Calculated properties

rhombohedral Mg4Ag3Zn (space group No. 166); r2SCAN; bulk modulus 67 GPa
orthorhombic ZrTi2S (space group No. 63), (021) facet; r2SCAN; work function 3.71 eV
ZrSiO4 (space group I41/amd), neutral O vacancy; r2SCAN; net magnetic moment of the vacancy supercell relative to the pristine supercell 0.00 μB
monoclinic Cu2GeS3 (space group No. 9), (010) facet; RPBE (remark: on (010), next to Ge and S); RPBE activation energy for H2 dissociation from the gas phase 1.069 eV; RPBE transition-state energy for H2 dissociation 1.07 eV; DFT-RPBE energy of side-by-side H2 dissociation products -0.10 eV
GaCrO3 (space group R-3); r2SCAN; mean atomic volume 9.7 Å3/atom
cubic BiPtSe (space group No. 198); r2SCAN; bulk modulus 101 GPa
zinc-blende ZnS (space group No. 216); optB86b-vdW; heat of formation -0.85 eV/atom [measured: formation enthalpy -205.2 kJ/mol (cubic, 298 K)]
monoclinic Sr5Ga6O14 (space group No. 14), interstitial Al atom (Al_i); r²SCAN, against HSE06's band edges; ionisation energy of the defect's deepest level with respect to the closer band edge 1.84 eV
tetragonal Zn2SnSe4 (space group No. 121); the study of doping limits (r²SCAN, against HSE06's band edges); n-type doping limit below the conduction band minimum 0.11 eV; p-type pinning energy relative to the VBM 0.41 eV; higher of the two doping limits, each measured into the gap from its band edge 0.41 eV
cubic double perovskite Ba2CaOsO6, u: 7.5, double counting: following, kelvin: 600; r²SCAN+DMFT at 600 K with U = 7.5 eV, paramagnetic; charge gap of the paramagnetic DMFT solution 0.0 eV; largest persistent on-site moment along one axis in the paramagnetic DMFT solution 1.47 μB; largest equal-time local moment ⟨m_z²⟩^(1/2) from dynamical mean-field theory (DMFT) 2.08 μB
hexagonal InZr3N2 (space group No. 194), (0001) facet; PET-MAD; MLIP molecular adsorption energy of NH3 (MLIP-relaxed structures) -0.90 eV
tetragonal BeP2 (space group No. 141), (101) facet; r2SCAN; γ_surf 1.12 J/m2